Calculated properties

Zn2GaPN4(100) (I-4, no. 82), 6.7 Å thick film | GGA-PBEsol (remark: doubtful: the cell's symmetry or starting geometry may have kept it from a lower structure) | surface formation energy 2.9 J/m2
TaMnCo2 (Fm-3m), (110) surface, 4.2 Å film | HISS (remark: doubtful: it includes the strain energy of another functional's geometry) | surface formation energy 2.6 J/m2
Ni3CuAl3(11-20) (R3m, no. 160), 6.7 Å thick film | r²SCAN (remark: doubtful: it includes the strain energy of another functional's geometry) | surface formation energy 1.5 J/m2
Ru6Al5P(001) (Immm, no. 71), 6.3 Å thick film | SevenNet-l3i5 (machine-learned potential) | surface formation energy 2.4 J/m2
PdAgZn2(110) (Fm-3m, no. 225), 4.3 Å thick film | r²SCAN | surface formation energy 1.1 J/m2
YZrGe(100) (P4/nmm, no. 129), 4.1 Å thick film | HSE12s (remark: doubtful: it includes the strain energy of another functional's geometry) | surface formation energy 1.5 J/m2
HgZn2S3(100) (Imm2, no. 44), 3.9 Å thick film | MACE-MPA-0 (machine-learned potential) | surface formation energy 0.2 J/m2
Pt2Ga2Al(0001) (P-3m1, no. 164), 10.3 Å thick film | PET-OMAD-S (machine-learned potential) | surface formation energy 1.2 J/m2
TaWMo2(010) (Immm, no. 71), 9.0 Å thick film | r²SCAN | surface formation energy 3.1 J/m2
Sr2In2O5(100) (C2/m, no. 12), 19.2 Å thick film | GGA-PBEsol | surface formation energy 0.6 J/m2
MgPt2Ga(11-20) (P63/mmc, no. 194), 10.6 Å thick film | r2SCAN+SOC (remark: doubtful: it includes the strain energy of another functional's geometry) | surface formation energy 1.4 J/m2
InAl2As3(110) (Cmc21, no. 36), 12.3 Å thick film | HSE12s (remark: doubtful: it includes the strain energy of another functional's geometry) | surface formation energy 0.6 J/m2
Sr2Ca4La(11-20) (P3m1, no. 156), 5.8 Å thick film | GGA-PBEsol | surface formation energy 0.5 J/m2
Eu (P63/mmc), (10-11) surface, 11.6 Å film | GGA-PBEsol | surface formation energy 0.6 J/m2
Y2NiIn(110) (P4/mmm, no. 123), 9.6 Å thick film | LDA (remark: doubtful: it includes the strain energy of another functional's geometry) | surface formation energy 1.1 J/m2
Fr4OCl2(100) (I4/mmm, no. 139), 5.8 Å thick film | GGA-PBEsol | surface formation energy 0.0 J/m2